Q: What does r²SCAN give for the (001) surface of CoPSe (space group Pbca) (11.1 Å film)?
A: The ionization potential is 5.07 eV.

Task: estimate the HSEsol result for orthorhombic InGaSSe(110) (space group Pmn2<sub>1</sub>, #31) (11.8-Å-thick slab) (remark: doubtful: the cells may differ in a second way, such as a distortion that only some of them made, so their differences needn't come from the stated change).
Answer: ionization potential 5.89 eV

Task: estimate the r²SCAN result for monoclinic KAuS<sub>3</sub>(001) (space group C2/c, #15) (3.4-Å-thick slab).
Answer: ionization potential 5.19 eV

Task: estimate the PBEsol result for tetragonal Li<sub>2</sub>PbGeSe<sub>4</sub>(100) (space group I-42m, #121) (6.8-Å-thick slab).
Answer: ionization potential 6.07 eV

Q: What does LDA give for monoclinic Cu<sub>2</sub>HgGeSSe<sub>3</sub>(010) (space group Cm, #8) (8.0-Å-thick slab)?
A: The ionization potential is 5.59 eV.

Task: estimate the HSE06 result for hexagonal AuRhO<sub>2</sub>(10-10) (space group P6<sub>3</sub>/mmc, #194) (8.0-Å-thick slab).
Answer: ionization potential 5.23 eV

Task: estimate the HSE12 result for monoclinic Cs<sub>2</sub>CaCd<sub>2</sub>S<sub>4</sub>(010) (space group C2/m, #12) (4.2-Å-thick slab).
Answer: ionization potential 5.20 eV

Q: What does BEEF-vdW give for a slab cut parallel to the (11-20) plane of FrLuSe<sub>2</sub> (with a thickness of about 8 Å, orientation given in the ordered crystal's own axes)?
A: The ionization potential is 4.38 eV.